Computed values

crystal	symmetry	functional	result
FeCdBiO₄	Cmcm, no. 63	r2SCAN+U shifted to the HSE06 gap	real part of the refractive index for E ∥ a at 589 nm 2.33; refractive index along the b axis at 589 nm 2.44; index of refraction for c-polarized light (589 nm) 2.41
alpha-ZrBa₂F₈	-	r2SCAN shifted to the HSE06 gap	real part of the refractive index for E ∥ a at 589 nm 1.57; refractive index along the b axis at 589 nm 1.59; index of refraction for c-polarized light (589 nm) 1.59
AgCu2TeO6	C2/c	r2SCAN shifted to the HSE06 gap	refractive index along the b axis at 589 nm 2.02; refractive index at 589 nm approximately along c* 2.77; refractive index at 589 nm in a direction 3° from the a axis 5.30
C16H12MnN2O4	P-1	r2SCAN+rVV10 shifted to the HSE06 gap	refractive index at 589 nm in a direction 43° from the b axis 1.62; refractive index at 589 nm in a direction 25° from the a axis 1.91; n (λ = 589 nm, E at 16° to c) 2.20
PrHI₂	R3m, no. 160	r2SCAN+rVV10 shifted to the HSE06 gap	index of refraction at 589 nm for light polarized perpendicular to the c-axis 2.42; index of refraction for c-polarized light (589 nm) 2.38
Pa₂CaBaO₇	I-4m2, no. 119	r2SCAN shifted to the HSE06 gap with spin–orbit coupling	index of refraction at 589 nm for light polarized perpendicular to the c-axis 1.92; index of refraction for c-polarized light (589 nm) 1.96
C₆H₁₀O₆	C2, no. 5	r2SCAN+rVV10 shifted to the HSE06 gap	index of refraction for c-polarized light (589 nm) 1.55; refractive index along the b axis at 589 nm 1.56; index of refraction for 589 nm light polarized perpendicular to the bc-plane 1.58
(NH₄)₂Cu(PO₃F)₂·2H₂O	C2/m, no. 12	r2SCAN+rVV10 shifted to the HSE06 gap	index of refraction for 589 nm light polarized perpendicular to the bc-plane 1.50; index of refraction for c-polarized light (589 nm) 1.50; refractive index along the b axis at 589 nm 1.56
ScBi₂K₃S₆	C2/m, no. 12	r2SCAN shifted to the HSE06 gap with spin–orbit coupling	n(589 nm, E ⊥ ab) 2.71; real part of the refractive index for E ∥ a at 589 nm 3.38; refractive index along the b axis at 589 nm 3.38
CeNa₃Br₆	C2, no. 5	r2SCAN+U shifted to the HSE06 gap	refractive index at 589 nm approximately along c* 1.63; refractive index at 589 nm in a direction 5° from the a axis 1.64; refractive index along the b axis at 589 nm 1.65
C12H8CoN8	P-1	r2SCAN+rVV10 shifted to the HSE06 gap	refractive index at 589 nm in a direction 28° from the a axis 1.70; refractive index at 589 nm in a direction 51° from the b axis 2.12; n (λ = 589 nm, E at 11° to c) 2.28
ScNiLiF₆	P4₂nm, no. 102	r2SCAN+U shifted to the HSE06 gap	index of refraction at 589 nm for light polarized perpendicular to the c-axis 1.51; index of refraction for c-polarized light (589 nm) 1.54
Cd₂P₆O₁₇	P2₁/c, no. 14	r2SCAN shifted to the HSE06 gap	refractive index along the b axis at 589 nm 1.56; n (λ = 589 nm, E at 10° to c) 1.56; RI at 589 nm (almost normal to the bc plane) 1.58
Eu₅B₃O₉F	Pnma, no. 62	r2SCAN shifted to the HSE06 gap	real part of the refractive index for E ∥ a at 589 nm 2.07; refractive index along the b axis at 589 nm 2.03; index of refraction for c-polarized light (589 nm) 2.01
SnFeLaCaO₆	Pc, no. 7	r2SCAN+U shifted to the HSE06 gap	n(589 nm, E ⊥ ab) 2.11; refractive index along the b axis at 589 nm 2.12; real part of the refractive index for E ∥ a at 589 nm 2.13
PrB₂O₄Cl	P-1, no. 2	r2SCAN shifted to the HSE06 gap	n (λ = 589 nm, E at 12° to c) 1.78; refractive index at 589 nm in a direction 41° from the b axis 1.81; refractive index at 589 nm in a direction 24° from the a axis 1.83
C₈H₁₀N₁₄O₄	P-1, no. 2	r2SCAN+rVV10 shifted to the HSE06 gap	refractive index at 589 nm in a direction 18° from the b axis 1.55; refractive index at 589 nm in a direction 50° from the a axis 1.99; n (λ = 589 nm, E at 47° to c) 2.12
C₄H₈N₂O₂S	P-1, no. 2	r2SCAN+rVV10 shifted to the HSE06 gap	refractive index at 589 nm in a direction 21° from the b axis 1.55; refractive index at 589 nm in a direction 32° from the a axis 1.94; n (λ = 589 nm, E at 15° to c) 2.26
Tl₃AsS₃	R3m, no. 160	r2SCAN+rVV10 shifted to the HSE06 gap	index of refraction at 589 nm for light polarized perpendicular to the c-axis 3.43; index of refraction for c-polarized light (589 nm) 3.34
C12H9Cl4NO2	P-1	r2SCAN+rVV10 shifted to the HSE06 gap	refractive index at 589 nm in a direction 50° from the a axis 1.56; n (λ = 589 nm, E at 34° to c) 2.00; refractive index at 589 nm in a direction 36° from the b axis 2.07
HfLi₂Cs₂Te₄	C222, no. 21	r2SCAN+rVV10 shifted to the HSE06 gap	real part of the refractive index for E ∥ a at 589 nm 2.41; refractive index along the b axis at 589 nm 2.41; index of refraction for c-polarized light (589 nm) 2.39
PdAgO₂	C2/m, no. 12	r2SCAN shifted to the HSE06 gap	refractive index at 589 nm in a direction 52° from the a axis 3.44; refractive index along the b axis at 589 nm 3.57; n (λ = 589 nm, E at 25° to c) 3.59
Cd₃LiKO₄	Cm, no. 8	r2SCAN shifted to the HSE06 gap	refractive index at 589 nm in a direction 55° from the a axis 2.24; refractive index along the b axis at 589 nm 2.33; n (λ = 589 nm, E at 12° to c) 2.34
InBiSr₂O₆	P2₁/c, no. 14	r2SCAN shifted to the HSE06 gap	index of refraction for c-polarized light (589 nm) 2.30; refractive index along the b axis at 589 nm 2.30; index of refraction for 589 nm light polarized perpendicular to the bc-plane 2.31